Calculated properties

N₈Sc₅Ti₃ (R-3m, rhombohedral), In replacing Sc (site 1 of 3), 20% In-doped by HISS → D(E) averaged from about 0.4 eV below to about 0.4 eV above EF 0.178 states/eV per atom
Ga₂PdPtTi₂ (P-6m2, hexagonal), Hg replacing Ga (next to 3 Pd, 2 Pt and 6 Ti), 25% Hg-doped by PBEsol+SOC → D(E) averaged from about 0.4 eV below to about 0.4 eV above EF 0.643 states/eV per atom
AsGeLa₂Ni₂ (P-6m2, hexagonal) by r2SCAN-L → D(E) averaged from about 0.4 eV below to about 0.4 eV above EF 0.695 states/eV per atom
B₂Fe₂Gd (I4/mmm, tetragonal) by PBEsol → D(E) averaged from about 0.4 eV below to about 0.4 eV above EF 0.798 states/eV per atom, spin polarization near the Fermi level -31.76 %, largest local spin magnetic moment μ_spin 6.986 μ_B